{"formula": "bare Ru(0001)", "case": "reaction APTES → Si(OEt)2(C3H8N)* + OEt* (APTES = (3-aminopropyl)triethoxysilane), 1.01 nm² cell, gas at 10 Pa", "xc": "transition-state theory on optB88-vdW//r²SCAN+rVV10", "remark": "r2SCAN+rVV10 missed its lab check on sticking probabilities; crowded by its periodic images; the product can fall back, so it assumes a further step that takes 1 s", "log10 of the net rate per site in s⁻¹, ignoring competing reactions (150 °C)": 4.2, "log10 of the net rate per site in s⁻¹, ignoring competing reactions (250 °C)": 3.8, "log10 of the net rate per site in s⁻¹, ignoring competing reactions (350 °C)": 3.3, "log10 of the net rate per site in s⁻¹, ignoring competing reactions (450 °C)": 2.0}
{"formula": "HNO3 on α-cristobalite SiO2(101) with 4.9 single silanols per nm²", "case": "coverage 0.61 per nm², intact", "xc": "rev-vdW-DF2//r²SCAN+rVV10", "remark": "the same calculation in r2SCAN+rVV10 missed its lab check", "adsorption energy (negative if bound) [eV]": -0.65}
{"formula": "IrAl", "sg": "Pm-3m", "case": "randomly placed interstitial H atoms, 11.8 per 100 lattice sites, atoms at rest, averaged over directions", "xc": "PBEsol + Kubo-Greenwood", "remark": "not checked against measurements; over 15% unsure, as the sampled cells differ; spin-orbit coupling, which is left out, would probably raise it; a cell changed shape, which a film might not allow; not fully relaxed", "residual resistivity [μΩ cm]": 44.7, "residual resistivity per defect concentration [μΩ cm per % of sites]": 3.8}
{"formula": "gaseous Mo(NtBu)(NMe2)2", "case": "name: (tert-butylimido)bis(dimethylamido)molybdenum", "xc": "B2GP-PLYP-D3(BJ)//ωB97X-D3(BJ)", "remark": "a ground state's spin is unsure", "electronic energy of the triplet relative to the singlet [eV]": 0.35}